Calculated properties

the (112) IrPt₁₄CuSi₈ surface [P4̄2m, tetragonal] was studied in DFT (r2SCAN) (remark: on the IrPt6Cu side of (112), next to Ir), where its r²SCAN barrier height Eb for dissociative chemisorption of gaseous CH₄ equals 0.34 eV, its kinetic barrier to dissociation of surface-bound CH₄ with the r2SCAN meta-GGA equals 0.47 eV, its r²SCAN transition state energy for dissociative chemisorption of CH₄ equals 0.34 eV and its r²SCAN co-adsorption energy of adjacent CH₄ fragments equals -0.04 eV. Within DFT (r2SCAN), NaAg16Hg6TcSi8O32 [C2] is found to have an atomic volume of 14 Å^3/atom.